Computed values

## pristine In0.5Ga0.5As(110), surface As atom (bonded to 2 Ga and In, and to C of the adsorbate; 0.4 Å below the adsorbate-free surface's top heavy atom) beside intact adsorbed hexafluoroacetylacetone (enol), coverage 0.69 × 10¹⁴ cm⁻²
HSE06 ΔSCF on r²SCAN+rVV10 geometries results
remark: its lab check passed, but had no case like this; the alloy is an ordered stand-in; its calibration, in a metal, may not carry over
EB(As 3d5/2) (adsorbate-free surface E_vac = 0, calibrated to one experimental line): 46.30 eV